At the PBEsol with a finer k-mesh on r²SCAN+rVV10 geometries level, (001)-oriented polar orthorhombic Hf0.5Zr0.5O2 (space group Pca2_1) between short-circuited (110)-oriented tungsten electrodes (8 cation layers thick, ordered alloy under -2% biaxial strain, bcc W strained to match the film, abrupt interfaces, single domain, polarization relative to cubic fluorite) (remark: the same calculation in r2SCAN+rVV10 missed its lab check; includes any change in the interface's bonding) shows an n-type SBH difference between polarization states (away from minus toward the electrode) of -0.34 eV.
At the PBEsol ΔSCF on r²SCAN+rVV10 geometries level, a C atom (bonded to H and 2 C, and to 2 Mo of the surface; one of 2 alike) of intact adsorbed (benzene)(1,3-cyclohexadiene)ruthenium on bare Mo(110) (coverage 0.89 per nm²) (remark: not checked against measurements; partly dissociated, with a bond stretched by over 18%) shows a core-level C 1s binding-energy shift (relative to C bonded to H, 2 C and Ru in gaseous Ru(C6H6)(chd), a weighted mean over 7 such atoms, after adding the adsorbate-free surface's work function) of -0.66 eV.
At the HSE06 on r²SCAN geometries level, an In atom (bonded to 6 O; to 5 O without the defect; 3.07 Å from the defect) at an O vacancy holding one H (charge +1; as H on metal; the missing O was bonded to 4 In; nearest metals In at 2.1 Å, In at 2.3 Å, In at 2.3 Å, In at 2.5 Å and In at 3.1 Å) in amorphous In-Ga-Zn oxide (In:Ga:Zn = 3:1:1) (remark: such values missed their lab check, which had only other elements; a learned potential made the glass) shows a C_Q (e²qQ/h) of ¹¹⁵In of 223 MHz.
At the hybrid DFT (HSE06) level, a Ga dangling bond with three N back-bonds and added SH near the Si3N4 interface on the polar faces of GaN (d = 0.6 Å into GaN, interface 1: Ga-polar GaN(0001)/Si3N4) (remark: one site in one model; shallow levels aren't counted; a lower structure may be missing; the passivant also bonds to other atoms; a nearby site is lower; a lower state of another sort isn't counted; the defect moves or rebonds away from this site; the carrier is trapped on other atoms nearby; its depth differs with its charge) shows a stable charge state at the VBM of GaN of 1 e and a stable charge state at the CBM of GaN of 0.00 e.
According to optB86b-vdW on r²SCAN geometries, the Cr interstitial (Cr_i) in cubic Nb (columbium) (Im-3m) (remark: not checked against measurements) has a dissolution energy of Cr, referenced to bulk Cr of 3.09 eV.
At the LAK on r²SCAN geometries level, an O atom (bonded to 4 Zn at 1.92 to 2.03 Å) in amorphous ternary oxide containing gallium and zinc in a mole ratio of 1 to 5 (pristine structure from quench run 7) (remark: such values missed their lab check; a learned potential made the glass) shows a C_Q(¹⁷O) of -2.07 MHz.
According to r²SCAN+rVV10, the reaction O-H* + Ti(NMe2)4 → O-Ti(NMe2)3* + HNMe2 (first ligand exchange) on Si(100)-2×1 surface with one OH and one H per dimer and all OH groups aligned on one side of the row (cell area 1.18 nm²) (remark: its k-points omit Γ, so the gap may be too wide) has an energy of the slab's highest occupied state with respect to vacuum prior to reaction of -4.93 eV, a lowest unoccupied energy level of the starting slab with respect to vacuum of -3.39 eV and an energy of the slab's highest occupied state with respect to vacuum after reaction and desorption of any gaseous byproduct of -4.33 eV.
At the RPBE on r²SCAN+rVV10 geometries level, (001)-oriented polar orthorhombic ZrO2 (space group Pca2_1) between short-circuited (110)-oriented molybdenum electrodes (8 cation planes thick, bcc Mo strained to fit the film, abrupt single-domain model, polarization counted from cubic fluorite, with 1/2 F added for each outermost cation at its top interface, polarized toward the top interface) (remark: not checked against measurements) shows a top-contact Schottky barrier for electrons minus that of the stoichiometric contact of 0.15 eV.